Computed values

copper (Fm$\bar{3}$m), Mn impurity on the (100) surface, unreconstructed, with the step along [011], on the vicinal (9 -1 1) surface with terraces 11.4 Å wide, one Mn per 7.6 Å of step, with Mn in place of a top-layer Cu atom at the step's foot
functional: DFT (PBEsol)
remark: converged only to about 0.04 eV
change in work function (Φ − Φ$_{clean}$): 0.03 eV